{"compound": "Ge3Cl8", "space_group": "P2_1/c", "method": "DD-RSH-CAM+SOC", "calculated bandgap [eV]": 3.6}
{"compound": "ScPo", "space_group": "P6_3/mmc", "system": "(11-20) surface plane, 6.0 Å film", "method": "BEEF-vdW", "calculated bandgap [eV]": 0.0}
{"compound": "ordered Zr2Ge0.5Si0.5", "space_group": "P4/mcc", "system": "(101) surface plane, 4.1 Å film", "method": "HSE", "calculated bandgap [eV]": 0.0}
{"compound": "CuBiSF2", "space_group": "Cmcm", "system": "(100) surface plane, 3.8 Å film", "method": "HSEsol", "calculated bandgap [eV]": 3.7}
{"compound": "Zr2Pt3Se10", "space_group": "C2/m", "method": "SG4", "calculated bandgap [eV]": 0.4}
{"compound": "AlB2-type MgB2", "space_group": "P6/mmm", "system": "(10-11) surface plane, 6.3 Å film", "method": "HSE", "calculated bandgap [eV]": 0.0, "expt.": "bulk MgB2 (P6/mmm): band gap = 0 eV (a metal, no gap)"}
{"compound": "BaBi2O4", "space_group": "C2/m", "method": "PBEsol+D3", "calculated bandgap [eV]": 2.4}
{"compound": "Ti4Mo3", "space_group": "C2/m", "system": "(100) surface plane, 9.5 Å film", "method": "HSEsol", "calculated bandgap [eV]": 0.0}
{"compound": "Ba2TaS2Se2", "space_group": "I4/mmm", "method": "HSE", "calculated bandgap [eV]": 0.0}
{"compound": "Ti2NbCN2", "space_group": "I4mm", "system": "(110) surface plane, 8.6 Å film", "method": "HSE", "calculated bandgap [eV]": 0.0}
{"compound": "Co3Ni5", "space_group": "Cmmm", "method": "HSE", "calculated bandgap [eV]": 0.0}
{"compound": "Ra2TeF2", "space_group": "I4/mmm", "system": "(101) surface plane, 8.5 Å film", "method": "HSE", "calculated bandgap [eV]": 2.1}